DFT results

[HSE06] cubic TeO₂ in Fm3̄m: net magnetic moment = 0.00 μB/atom